First-principles data

## Mg2Pd9Ag intermetallic (P4/mmm)
r2SCAN results
mean atomic volume: 15.2 A^3/atom

## MnRh4In3 intermetallic (P4/mmm)
r2SCAN results
K0: 173 GPa

## C4H16CaCl2N8O4 (P21/c)
HSE06 results
calculated minimum direct band gap: 6.94 eV
calculated SOC-corrected band gap: 6.87 eV

## Tl3TeCl7 (Cm)
r2SCAN+rVV10 shifted to the HSE06 gap results
direct absorption edge (α = 1 μm⁻¹): 3.09 eV
calculated absorption threshold measured from the band-gap energy: 0.13 eV
direct absorption edge (α = 10 μm⁻¹): 3.19 eV
optical absorption coefficient for vertical transitions at a wavelength of 589 nm: 0.00 per μm
ideal PCE at 0.5 μm absorber thickness (direct transitions only): 3.5 %

## C24H36N10Ni (P-1)
r2SCAN+rVV10 results
energy above the hull (EAH): 159 meV per atom
cohesive energy: 4.61 eV atom⁻¹
density ρ: 1.44 g/cm3

## PdAg4Au4 intermetallic (I4/mmm)
r2SCAN results
K0: 132 GPa

## LaCo6Zn6 intermetallic (Immm)
r2SCAN results
3d-projected electron count per Zn site in the occupied bands: 10
Zn 3d-band center vs. EF (occupied states): -7.54 eV

## TlZnSbF6 (P3)
r2SCAN results
electron effective mass in the ab plane: 0.86 m_e
electron m* (∥ c): 0.90 m_e

## ScZrRu intermetallic (Cmcm)
r2SCAN results
rigidity modulus: 59.7 GPa
Young's modulus: 152 GPa
Poisson's coefficient ν: 0.27
density ρ: 6.88 g/cm3
bulk modulus: 112 GPa
Ranganathan–Ostoja-Starzewski anisotropy index: 0.20

## CaMo2O5(SeO3)2 (P-1)
r2SCAN+rVV10 results
average electron effective mass: 7.50 m_e

## MnIr2Al8 (Immm)
r2SCAN results
DOS at EF with SOC: 0.15 per eV per atom
cohesive energy Ec including the spin-orbit interaction: 4.64 eV atom⁻¹

## CuSeF6 (P-1)
r2SCAN results
electron effective mass along a direction 15° from [001]: 0.96 m_e
electron effective mass in a direction tilted 15 degrees from the a axis: 1.1 m_e

## Dy4B4O11F2 (C2/c)
r2SCAN results
elastic stiffness C11: 295 GPa
elastic stiffness C12: 99.7 GPa
elastic stiffness C13: 92.4 GPa
elastic stiffness C22: 277 GPa
elastic stiffness C23: 119 GPa
elastic stiffness C33: 258 GPa

## Ca2MgIn6 (P6/mmm)
r2SCAN results
Ca 3d projected DOS at the Fermi level (states/eV per Ca atom): 0.37
In 5s projected DOS at the Fermi level (states/eV per In atom): 0.080
In 5p projected DOS at the Fermi level (states/eV per In atom): 0.34

## cotunnite-type CaH2 (Pnma)
r2SCAN results
1s-projected electron count per H site in the occupied bands: 1.6
normalized first moment of the occupied H 1s projected density of states about the VBM: -1.62 eV

## CsMoO2F3 (Imma)
r2SCAN results
hydrostatic pressure coefficient of the energy gap: 16.1 meV/GPa
calculated ∂Eg/∂(ln V): -0.36 eV
calculated direct-gap volume deformation potential aV: -0.41 eV
bulk modulus: 22.6 GPa